Computed values

ordered In0.75Al0.25As in #215, antisite As on the In sublattice
functional: hybrid DFT (HSE06)
zero-phonon line (ZPL) for electron capture at q = +2: 0.56 eV
lattice relaxation energy for electron capture by the +2 charge state: 0.18 eV
mean phonon energy of the q → q − 1 electron-capture transition with q = +2: 26 meV
PL band maximum ħω_max for radiative capture of a CBM electron in charge state +2: 0.38 eV
emission FWHM at 300 K for electron capture in charge state +2: 0.24 eV

GaSc3O6 in #148, Ga interstitial
functional: r2SCAN with HSE06 band edges
remark: further charges may be stable
ZPL position for hole capture by a center of charge +1: 3.33 eV
Franck–Condon relaxation energy on hole trapping by the +1 charge state: 1.14 eV
average vibrational quantum for hole capture by a center of charge +1: 62 meV
luminescence band maximum for radiative capture of a hole by the defect with charge +1: 2.19 eV
emission FWHM at 300 K for hole capture in charge state +1: 0.69 eV

delafossite YCuO2 in R-3m, Cu on Y's site
functional: r2SCAN with HSE06 band edges
zero-phonon line (ZPL) for electron capture at q = -1: 2.04 eV

TiAg2F6 in #136, Nb-for-Ti substitution
functional: r2SCAN with HSE06 band edges
remark: further charges may be stable
ZPL position for hole capture by a center of charge 0: 3.01 eV
classical energy barrier for hole capture by multiphonon emission at charge 0: 1.13 eV
luminescence band maximum for radiative capture of a hole by the defect with charge 0: 2.07 eV

Sn2BaO3 in #15, H interstitial defect
functional: r2SCAN with HSE06 band edges
ZPL position for hole capture by a center of charge -1: 0.89 eV

B3 AlAs, Al interstitial
functional: r2SCAN with HSE06 band edges
zero-phonon line (ZPL) for electron capture at q = +3: 1.21 eV
lattice relaxation energy for electron capture by the +3 charge state: 0.12 eV
mean phonon energy of the q → q − 1 electron-capture transition with q = +3: 35 meV
PL band maximum ħω_max for radiative capture of a CBM electron in charge state +3: 1.09 eV
emission FWHM at 300 K for electron capture in charge state +3: 0.20 eV

TiCa2O4 in #62, Ti interstitial
functional: r2SCAN with HSE06 band edges
remark: further charges may be stable
zero-phonon line (ZPL) for electron capture at q = +4: 3.37 eV
lattice relaxation energy for electron capture by the +4 charge state: 1.03 eV
mean phonon energy of the q → q − 1 electron-capture transition with q = +4: 69 meV
lower-bound Huang-Rhys factor for capture of an electron by the defect with charge +4: 15.0
classical energy barrier to non-radiative electron capture by the defect in charge state +4: 1.33 eV
PL band maximum ħω_max for radiative capture of a CBM electron in charge state +4: 2.34 eV

scheelite-type TaYO4, W-for-Ta substitution
functional: r2SCAN with HSE06 band edges
ZPL position for hole capture by a center of charge 0: 4.24 eV
Franck–Condon relaxation energy on hole trapping by the 0 charge state: 1.03 eV
average vibrational quantum for hole capture by a center of charge 0: 84 meV
lower bound on the HR factor for hole capture at charge 0: 12.3
classical energy barrier for hole capture by multiphonon emission at charge 0: 2.48 eV
luminescence band maximum for radiative capture of a hole by the defect with charge 0: 3.20 eV

B-Ta2O5, Ir-for-Ta substitution
functional: r2SCAN with HSE06 band edges
ZPL position for hole capture by a center of charge -1: 2.38 eV
Franck–Condon relaxation energy on hole trapping by the -1 charge state: 0.72 eV
average vibrational quantum for hole capture by a center of charge -1: 76 meV
lower bound on the HR factor for hole capture at charge -1: 9.5
classical energy barrier for hole capture by multiphonon emission at charge -1: 0.96 eV
luminescence band maximum for radiative capture of a hole by the defect with charge -1: 1.66 eV

BeZn3Se4 in #215, Zn interstitial
functional: r2SCAN with HSE06 band edges
ZPL position for hole capture by a center of charge 0: 1.91 eV
Franck–Condon relaxation energy on hole trapping by the 0 charge state: 0.52 eV
average vibrational quantum for hole capture by a center of charge 0: 29 meV
luminescence band maximum for radiative capture of a hole by the defect with charge 0: 1.39 eV

double perovskite WMgBa2O6, antisite Ba on the Mg sublattice
functional: r2SCAN with HSE06 band edges
zero-phonon line (ZPL) for electron capture at q = +1: 3.13 eV
lattice relaxation energy for electron capture by the +1 charge state: 1.56 eV
mean phonon energy of the q → q − 1 electron-capture transition with q = +1: 54 meV
classical energy barrier to non-radiative electron capture by the defect in charge state +1: 0.40 eV
PL band maximum ħω_max for radiative capture of a CBM electron in charge state +1: 1.57 eV
emission FWHM at 300 K for electron capture in charge state +1: 0.77 eV

Mg4TiN4 in P-1, Cr on Mg's site, site 2i at 0.25 0.74 0.5
functional: r2SCAN with HSE06 band edges
ZPL position for hole capture by a center of charge +1: 1.41 eV
Franck–Condon relaxation energy on hole trapping by the +1 charge state: 0.64 eV
average vibrational quantum for hole capture by a center of charge +1: 64 meV
lower bound on the HR factor for hole capture at charge +1: 10.0
classical energy barrier for hole capture by multiphonon emission at charge +1: 0.23 eV
luminescence band maximum for radiative capture of a hole by the defect with charge +1: 0.77 eV

zircon-type VScO4, H interstitial defect
functional: DD-RSH-CAM
remark: further charges may be stable
ZPL position for hole capture by a center of charge 0: 3.40 eV
Franck–Condon relaxation energy on hole trapping by the 0 charge state: 1.51 eV
lower bound on the HR factor for hole capture at charge 0: 17.3

ordered Mg0.5Hg0.5Te in #122, Hg interstitial
functional: r2SCAN+rVV10 with HSE06 band edges
remark: further charges may be stable
zero-phonon line (ZPL) for electron capture at q = +1: 0.92 eV
lattice relaxation energy for electron capture by the +1 charge state: 0.26 eV
mean phonon energy of the q → q − 1 electron-capture transition with q = +1: 17 meV
PL band maximum ħω_max for radiative capture of a CBM electron in charge state +1: 0.66 eV
emission FWHM at 300 K for electron capture in charge state +1: 0.28 eV

TaSrF7 in #11, W-for-Ta substitution
functional: r2SCAN with HSE06 band edges
remark: Its formation energy is below zero at every Fermi level, so either the crystal takes up this defect in bulk, or a competing phase that would limit it isn't listed
ZPL position for hole capture by a center of charge 0: 4.86 eV
Franck–Condon relaxation energy on hole trapping by the 0 charge state: 1.36 eV
average vibrational quantum for hole capture by a center of charge 0: 67 meV
lower bound on the HR factor for hole capture at charge 0: 20.3
classical energy barrier for hole capture by multiphonon emission at charge 0: 2.26 eV
luminescence band maximum for radiative capture of a hole by the defect with charge 0: 3.50 eV

SrBa2SeO6 in #225, Sr interstitial
functional: r2SCAN with HSE06 band edges
remark: further charges may be stable
zero-phonon line (ZPL) for electron capture at q = +1: 2.36 eV